Calculated properties

Formula, Symmetry, System, Theory, Remark, Result
cubic GaAs, -, "(Si_Ga + C_As) complex, charge 0, C3v symmetry, local vibrational mode: the 4th highest of 4", r2SCAN, -, mode kinetic energy fraction on the defect Si 0.61; mode kinetic energy fraction on the defect C 0.12; largest single-atom fractional contribution to the mode kinetic energy among the 3 Ga neighbors 2.11 Å away from the C of the defect 0.04; 2nd largest fractional contribution to the mode kinetic energy among the 3 Ga neighbours 2.11 Å away from the C of the defect 0.04; 3rd largest fractional contribution to the mode kinetic energy among the 3 Ga neighbors 2.11 Å away from the C of the defect 0.04; KE(As)/KE(mode) for As at 2.46 Å from defect Si (maximum over 3 such atoms) 0.04
2H-MoS₂, #194, "(C_S + C_S) complex, 2H polytype, at the measured lattice, charge -1, D3h symmetry, local vibrational mode: the 2nd highest of 5, shared by the defect's C and C, 2-fold degenerate", r2SCAN, -, proportion of the vibrational mode's kinetic energy carried by the other atom of the defect's C pair 0.45; mode kinetic energy fraction on one of the two defect C atoms 0.45; largest single-atom fractional contribution to the mode kinetic energy among the 3 Mo neighbors 2.03 Å away from the C of the defect 0.03; 2nd largest fractional contribution to the mode kinetic energy among the 3 Mo neighbours 2.03 Å away from the C of the defect 0.03; 3rd largest fractional contribution to the mode kinetic energy among the 3 Mo neighbors 2.03 Å away from the C of the defect 0.03
4H-SiC, P63mc, "vanadium (V, which isn't a vacancy) on Si's site next to interstitial C, 4H polytype, charge +3, Cs symmetry, local vibrational mode: the 4th highest of 4, mostly of atoms other than the defect's C, in a phonon gap", r2SCAN, -, proportion of the vibrational mode's kinetic energy localised on one carbon atom 1.41 Å from the defect's carbon 0.49; mode KE fraction on one nearby Si 0.07; mode kinetic energy fraction on the defect C 0.02
wurtzite GaN, -, "(Nᵢ + Al_Ga) complex, charge +2, C1 symmetry, local vibrational mode: the highest of 8, mainly a stretch of N-N", r2SCAN, -, mode kinetic energy fraction on the defect N 0.52; mode kinetic energy fraction on N at 1.18 Å from the defect's N 0.47; polar angle θ of the displacement relative to c (defect N) 29 deg
zinc-blende InP, F-43m, "Be on In's site next to P on In's site, charge 0, Cs symmetry, local vibrational mode: the 13th highest of 13 found about its light atoms, mainly a stretch of P-P, in a phonon gap", r2SCAN, further local modes may be missing, mode kinetic energy fraction on the defect P 0.29; proportion of the vibrational mode's kinetic energy localised on one phosphorus atom 2.71 Å from the defect's phosphorus 0.22; proportion of the vibrational mode's kinetic energy localised on one phosphorus atom 2.31 Å from the defect's phosphorus 0.10; normalised kinetic energy distribution (KED) weight of the In atom contributing more to the mode out of 2 nearby 0.06; kinetic-energy fraction of the mode carried by the higher-contributing of 2 P atoms 2.28 Å from the defect's P 0.05; kinetic energy distribution (KED) fraction of the mode for P at 2.28 Å from the defect P (lower-share atom of 2) 0.03